DFT results

cubic AgCr₄AlS₈ [F4̄3m, #216], Al_Cr[0] center, 28-atom supercell, referenced to the pure elements / SCAN+rVV10 (remark: not the ground state; doubtful: it includes the strain energy of another functional's geometry) / defect formation enthalpy ΔHf -0.47 eV
monoclinic PdSnSe₃ [C2/m, #12], Va_Pd[0] center, 30-atom supercell, referenced to the pure elements / PET-OMat-S (machine-learned potential) (remark: doubtful: it includes the strain energy of another functional's geometry) / defect formation enthalpy ΔHf 1.99 eV